First-principles data

At the r2SCAN level, C substituting for Si paired with C substituting for O in quartz (silica) in P3221 (in its lowest form at each charge) (remark: depends on the cell's size; not checked against measurements) shows a relaxation volume (charge 0) of -4.1 Å³, a slope of the formation energy with tensile biaxial strain in the (001) plane (charge 0) of 102 meV/%, a slope of the formation energy with tensile strain under uniaxial stress along [100] (charge 0, minimum over orientations) of 10 meV/% and a slope of the formation energy with tensile strain under uniaxial stress along [100] (charge 0, maximum over orientations) of 91 meV/%.
At the r2SCAN with HSE06 band edges level, Ta substituting for Zn in sphalerite (zinc sulfide) (remark: spin-orbit coupling matters here, and is left out; less sure for a partly filled d or f shell; the host's gap may be too narrow) shows a transition level above valence band (+2/+1) of 1.24 eV, a transition level below conduction band (+2/+1) of 2.14 eV, a transition level above valence band (+1/0) of 2.98 eV and a transition level below conduction band (+1/0) of 0.39 eV.
According to r2SCAN+rVV10, Mg- and W-codoped o-ZrO2 (Pca2₁), Mg at 6.25% and W at 6.25% of the cation sublattice (stress-free, one quasi-random Zr28Mg2W2O64 cell, uniform polarization reversal through the tetragonal structure) has a volume per cation site (at the transition state) of 33.74 Å³ and a computed band gap (at the transition state) of 3.22 eV.
At the transition-state theory on r2SCAN+rVV10 level, one He atom in amorphous In2O3 (at one cell's bottleneck, in a ring of 4 In and 4 O atoms, centred 1.41 Å from the nearest atom of the undisturbed glass, closest contact He to In 2.17 Å) (remark: not checked against measurements; a learned potential made the glass; bonds of the glass change; uncertain by an order of magnitude or more; a real film may be far more permeable) shows a log10 of the permeability in mol/(m s Pa) (that cell's, dilute gas, 25 °C) of -37.6, a log10 of the permeability in mol/(m s Pa) (that cell's, dilute gas, 200 °C) of -28.6 and a log10 of the permeability in mol/(m s Pa) (that cell's, dilute gas, 400 °C) of -24.1.
According to r2SCAN+rVV10, antipolar orthorhombic Hf0.5Zr0.5O2 (space group Pbca) in which aluminum and gadolinium substitute for 3.12% and 3.12% of the cations, respectively, and 1.56% of the oxygen sites are left empty to compensate (stress-free, one quasi-random Hf15Zr15AlGdO63 cell) (remark: not checked against measurements) has an energy relative to the polar Pca21 phase of -18.0 meV per formula unit.
At the r2SCAN level, a Ga atom (bonded to 4 O; 3.62 Å from the defect) at an O vacancy holding one H (charge -1; as H on metal; the missing O was bonded to 4 Ga; nearest metals Ga at 1.4 Å, Ga at 1.8 Å, Ga at 2.3 Å, Ga at 2.5 Å and Ga at 3.3 Å) in indium gallium oxide (amorphous, 1 In per 5 Ga) (remark: such values missed their lab check; a learned potential made the glass; it may ionize in a larger cell; metals trap two of the electrons, and in HSE06 such forms are almost never as stable as charge +1) shows a quadrupole coupling C_Q of ⁷¹Ga of -21.3 MHz and a field-gradient asymmetry η of 0.64.
According to LDA, rutile-structured TiO2 with Ti-site co-substitution of 2 Zn and 4 Sb per 12-f.u. supercell (lowest arrangement found, stress-free, space group Cmmm, the ideal rutile cell's axes a ≤ b, single domain at 0 K and fixed strain) (remark: the same calculation in r2SCAN+rVV10 missed its lab check; undoped rutile TiO2 comes out much too soft) has a lowest principal static permittivity of 19.2, a middle principal static permittivity of 26.4 and a highest principal static permittivity of 36.8.
At the HSE06 level, an O interstitial near where Al2SiO5 meets the (0001) face of GaN (5.4 Å into the GaN from interface 2, the N face, (000-1), of GaN against Al2SiO5, bonded to 4 Ga at charge +2, bonded to 3 Ga at charge -2) (remark: one site in one model; includes a wider rearrangement of the stack; the defect moves or rebonds away from this site; this method missed its lab check) shows a transition level above valence band of amorphous Al2SiO5 (+1/0) of 2.54 eV and a transition level below conduction band of amorphous Al2SiO5 (+1/0) of 3.18 eV.
At the PBEsol ΔSCF on r2SCAN geometries level, Sr on Hf's site next to Y on Hf's site in HfZrO4 in Pc (polar orthorhombic phase, Hf and Zr in alternate (001) planes, charge -1, atom: Sr with 8 O at 2.33 to 3.00 Å, part of the defect) (remark: such values missed their lab check, which had only other elements) shows a core-level Sr 3d binding-energy shift (relative to Sr on Hf's site at charge -2) of 1.04 eV.
According to LDA on r2SCAN+rVV10 geometries, a shorted BaTiO3-based FeCAP (P4mm phase, (001) orientation) with Pt(001) electrodes (17 cation planes thick, ending in TiO2, fcc Pt strained to fit the film, abrupt single-domain model, with Al in place of all the outermost cations at its top interface, polarized toward the top interface) (remark: not checked against measurements; carriers spilled into the film in r2SCAN+rVV10, so barriers and fields reflect a pinned band edge, not the interface) has an out-of-plane electric field in the film (negative if it opposes the polarization) of -1.5 MV/cm.
According to rev-vdW-DF2, cyclo[C(O)CCH2CHCHCCHCH]* + O* → cyclo[C(O)CCHCHCHCCHCH]* + OH* on Rh(100) (remark: this method missed its lab check) has an activation barrier from the separately adsorbed reactants of 0.98 eV.
According to HSE06, vanadium substituting for Zr in baddeleyite (zirconia) (net spin 1 μB at charge 0 and 2 μB at charge -1) (remark: such values missed their lab check) has a relaxation energy (charge 0, from the geometry of charge -1) of 1.11 eV, a Huang Rhys factor (charge 0, from the geometry of charge -1) of 26, an effective phonon energy (charge 0, along the 0/-1 configuration coordinate) of 36 meV, a relaxation energy (charge -1, from the geometry of charge 0) of 1.47 eV, a Huang Rhys factor (charge -1, from the geometry of charge 0) of 38 and an effective phonon energy (charge -1, along the 0/-1 configuration coordinate) of 34 meV.
According to HSE06, N substituting for O paired with Ge substituting for Y in cubic yttrium oxide in Ia-3 (in its lowest form at each charge) (remark: the supercell may bias an open shell's anisotropy; not checked against measurements) has a lowest principal value of the elastic dipole (positive if it expands the crystal) (charge +1, Fermi level at the valence band top) of -10.3 eV, a middle principal value of the elastic dipole (positive if it expands the crystal) (charge +1, Fermi level at the valence band top) of -7.4 eV and a highest principal value of the elastic dipole (positive if it expands the crystal) (charge +1, Fermi level at the valence band top) of -4.8 eV.
At the r2SCAN level, an In atom (bonded to 5 O; to 6 O without the defect; 2.36 Å from the defect) at an O vacancy (charge +2; the missing O was bonded to 2 In and 2 Zn; nearest metals In at 2.4 Å, In at 2.4 Å, Zn at 2.5 Å, Zn at 2.5 Å and Zn at 2.8 Å) in amorphous In-Zn oxide (In:Zn = 1:2) (remark: such values missed their lab check, which had only other elements; a learned potential made the glass; includes a lasting rearrangement of the glass) shows a quadrupole coupling C_Q of ¹¹⁵In of -221 MHz and a field-gradient asymmetry η of 0.46.
According to HSE06 on r2SCAN geometries, an In atom (with a share of the trapped electrons; neighbours O at 2.09, 2.10, 2.10 and 2.32 Å; nearest metal In at 3.02 Å; 2.13 Å from the defect) at an O vacancy holding one H (charge -1; as H on metal; the missing O was bonded to 2 In and 1 Ga; nearest metals In at 1.6 Å, In at 2.1 Å, Ga at 2.4 Å, Zn at 3.6 Å and In at 3.9 Å) in amorphous In-Ga-Zn oxide (In:Ga:Zn = 10:1:1) (remark: such values missed their lab check, which had only other elements; a learned potential made the glass; it may ionize in a larger cell; metals trap two of the electrons, and in HSE06 such forms are almost never as stable as charge +1) has a quadrupole coupling C_Q of ¹¹⁵In of 128 MHz and a field-gradient asymmetry η of 0.73.
At the HSE06 level, As substituting for Al in wurtzite aluminum nitride (net spin 1 μB at charge -1 and 0 μB at charge -2) (remark: one charge is never the lowest (negative U); such values missed their lab check) shows a relaxation energy (charge -1, from the geometry of charge -2) of 0.92 eV, a Huang Rhys factor (charge -1, from the geometry of charge -2) of 18, an effective phonon energy (charge -1, along the -1/-2 configuration coordinate) of 44 meV, a relaxation energy (charge -2, from the geometry of charge -1) of 1.00 eV, a Huang Rhys factor (charge -2, from the geometry of charge -1) of 20 and an effective phonon energy (charge -2, along the -1/-2 configuration coordinate) of 44 meV.
According to RPBE//rev-vdW-DF2, the reaction Ir(MeCp)(cod)* → Ir(cyclo[C(CH2)CHCHCHCH])(cod)* + H* on Ir(111) precovered with 5.6 CO per nm² (1.61 nm² cell, cod: 1,5-cyclooctadiene) (remark: the reactant is unbound in this method, so this means little) has an activation barrier from the adsorbed reactant of 1.01 eV.
At the HISS level, Co substituting for Ti in tetragonal strontium titanate (net spin 1 μB at charge 0 and 2 μB at charge -1, in a metastable form at charge -1) (remark: the spin is unsure; a lower electronic state was found; depends on the cell's size; may include a distortion of the host itself) shows a mass-weighted displacement ΔQ between the charge states (0/-1) of 2.48 amu^½ Å and a largest displacement of an atom between the charge states (0/-1) of 0.24 Å.
At the HSE06 level, interstitial-type O defect near the boundary of non-crystalline Al2O3 on non-crystalline In3GaZn2O8 (1.5 Å into the amorphous Al2O3 from interface 2, bonded to 2 O at charge +2, bonded to 2 Al + 1 Ga at charge -2) (remark: one site in one model; the defect moves or rebonds away from this site; its depth differs with its charge; this method missed its lab check) shows a transition level above valence band of amorphous In3GaZn2O8 (0/-2) of 1.32 eV, a transition level below conduction band of amorphous In3GaZn2O8 (0/-2) of 0.95 eV, a transition level above valence band of amorphous Al2O3 (0/-2) of 1.75 eV and a transition level below conduction band of amorphous Al2O3 (0/-2) of 3.68 eV.
According to optB88-vdW//rev-vdW-DF2, H transfer from adsorbed CH3OH to the Mo/Si-terminated tetragonal MoSi2(110) surface to give CH3O* and H* (remark: the same calculation in rev-vdW-DF2 missed its lab check) has an activation barrier from the adsorbed reactant of 0.96 eV and an energy of the transition state relative to the gas-phase reactant of 0.06 eV.
At the r2SCAN+rVV10 level, a Ge dangling bond (backed by three Ge) near the interface of GeO2 on Ge(110) (0.9 Å into the Ge from interface 1, total charge 0, reaction: Ge• + H2 → Ge-H + H) (remark: one path at one site in one model; may include a change elsewhere in the stack; not checked against measurements) shows a reaction energy from separated reactants to separated products of 1.51 eV.
According to r2SCAN, missing O atom with 2 F atoms added, near the boundary of amorphous HfO2 on amorphous SiO2 (5.5 Å into the amorphous HfO2 from interface 1) (remark: one site in one model; a lower structure may be missing; not checked against measurements) has a binding energy (positive if bound) relative to 2 free F atoms (Fermi level at the VBM of amorphous HfO2) of 6.28 eV and a binding energy (positive if bound) relative to 2 free F atoms (Fermi level at mid-gap of amorphous HfO2) of 10.73 eV.
According to r2SCAN+rVV10, Y in place of Ga at the 180° domain wall on (11-20) in wurtzite GaN (the armchair inversion boundary, charge 0, one defect per 114 Å² of wall, wall moving held flat) (remark: not checked against measurements) has a barrier for the wall to step through the defect (easier direction) of 1.990 eV, a barrier for the wall to step through the defect (harder direction) of 1.991 eV, a highest overall climb for the wall to pass the defect (easier direction) of 2.408 eV, a highest overall climb for the wall to pass the defect (harder direction) of 2.409 eV and a barrier for the same area of wall without the defect of 2.263 eV.
At the r2SCAN level, P substituting for Al at the coincidence interface of Al-terminated θ-CuAl2(001) with Ti(0001) (one solute atom per 1.08 nm², matched at 3:15 surface cells, rotated by 15°, Ti strained by 0.1% and -3.6%) (remark: this method missed its lab check; an idealized interface, with no sites tried inside the Ti; the partner has distorted; may depend strongly on the coverage; the host has moments that may be an artifact; the interface was relaxed in a higher electronic state; the conductor would break within itself first; the fracture surfaces are metastable) shows a Rice-Wang change in the work of separation per solute atom (negative if embrittling) (solute on the Ti fracture surface) of -0.99 eV and a change in the work of separation per area (solute on the Ti fracture surface) of -0.15 J/m².
At the ωB97M-V//ωB97X-D3(BJ) level, the gas-phase dissociation Ru(vtms)(CO)4⁻ → Ru(CO)4⁻ + SiMe3(vinyl) (vtms: vinyltrimethylsilane) (remark: not checked against measurements) shows a dissociation energy at 0 K of 0.23 eV.
At the r2SCAN on HSE06 geometries level, interstitial F paired with As substituting for N in α-gallium nitride (charge 0, spin 1/2, about Cs symmetry, nucleus: Ga with 3 N at 1.90 to 1.92 Å and 1 As at 2.31 Å, 2.31 Å from the atom with the most spin) (remark: this charge is never the stable one) shows a quadrupole coupling eQVzz/h of ⁶⁹Ga of 37.4 MHz and a net spin on the atom (in its Voronoi cell) of 0.118 electrons.
According to LAK on r2SCAN geometries, an O atom (bonded to 1 In and 3 Zn; 3.21 Å from the defect) at interstitial H (charge -1; as a hydroxyl; nearest metals Zn at 2.5 Å, Zn at 2.5 Å, Zn at 2.5 Å, Zn at 2.6 Å and Zn at 3.1 Å) in amorphous In-Zn oxide (In:Zn = 1:5) (remark: such values missed their lab check; a learned potential made the glass; it may ionize in a larger cell; metals trap two of the electrons, and in HSE06 such forms are almost never as stable as charge +1) has a quadrupole coupling C_Q of ¹⁷O of 2.31 MHz.
According to one-shot HSE06 on r2SCAN+rVV10 orbitals and geometries, a substrate-free cubic CeO2 film (Fm-3m fluorite phase, (111) orientation, 6 cation layers) (1×2 cell, bare, doped with 2 La for Ce and 1 O vacancy per 102 Å² cell, dopants in the second cation layer) (remark: the same calculation in r2SCAN+rVV10 missed its lab check) has a segregation energy from the film's middle (negative if favorable) of -0.250 eV per La.
According to LAK on r2SCAN geometries, an O atom (bonded to 2 In and 1 Ga; 3.05 Å from the defect) at an O vacancy holding one H (charge +1; as H on metal; the missing O was bonded to 4 In; nearest metals In at 2.1 Å, In at 2.2 Å, In at 2.6 Å, In at 2.6 Å and In at 3.7 Å) in amorphous In-Ga-Zn-O (In:Ga:Zn = 3:1:1) (remark: such values missed their lab check; a learned potential made the glass) has a quadrupole coupling C_Q of ¹⁷O of 4.35 MHz.
According to binary-encounter-Bethe (BEB) theory on G0W0 levels//ωB97X-D3(BJ), gaseous AsH (name: arsenic monohydride) (remark: not checked against measurements) has a total electron-impact ionization cross section at 70 eV of 4.69 Å², a total electron-impact ionization cross section at 100 eV of 4.24 Å², a total electron-impact ionization cross section at 200 eV of 3.03 Å², a total electron-impact ionization cross section at 500 eV of 1.64 Å² and a total electron-impact ionization cross section at 1000 eV of 0.960 Å².
At the CCSD(T)//ωB97X-D3(BJ) level, the gas-phase dissociation ScEt2(NH2) → ScEt2 + NH2 (remark: not checked against measurements) shows a bond dissociation energy at 0 K of 4.60 eV.
At the r2SCAN+rVV10 level, scandium-doped zinc blende ZnO, 12.5% of cation sites, with vacancy compensation on 6.25% of cation sites (stress-free, one quasi-random Zn39Sc6O48 cell) (remark: the same calculation in HSE06 missed its lab check) shows a computed band gap (counting any defect levels) of 1.44 eV.